Calculated properties

wurtzite-type GaN with zinc substituted on 12.5% and germanium on 12.5% of the cation sites, zero external stress, random alloy modelled by one Ga₃₆Zn₆Ge₆N₄₈ SQS; HSE06 (remark: the same calculation in r2SCAN+rVV10 missed its lab check); ordinary component of the high-frequency dielectric tensor, E ⊥ c 5.19; ion-clamped dielectric constant parallel to c 5.35
wurtzite GaN with Be on 16.7% of the cation sites and Ge on 16.7% of the cation sites, stress-free, one quasi-random Ga32Be8Ge8N48 cell; LDA (remark: the same calculation in r2SCAN+rVV10 missed its lab check); ordinary component of the high-frequency dielectric tensor, E ⊥ c 5.61; ion-clamped dielectric constant parallel to c 5.82
wurtzite-type GaN with zinc substituted on 25% and germanium on 25% of the cation sites, zero external stress, random alloy modelled by one Ga₂₄Zn₁₂Ge₁₂N₄₈ SQS; HSE06 (remark: the same calculation in r2SCAN+rVV10 missed its lab check); ordinary component of the high-frequency dielectric tensor, E ⊥ c 5.27; ion-clamped dielectric constant parallel to c 5.42
wurtzite AlN with Sr on 12.5% of the cation sites and Hf on 12.5% of the cation sites, stress-free, one quasi-random Al36Sr6Hf6N48 cell; HSE06 (remark: the same calculation in r2SCAN+rVV10 missed its lab check); ordinary component of the high-frequency dielectric tensor, E ⊥ c 4.72; ion-clamped dielectric constant parallel to c 4.87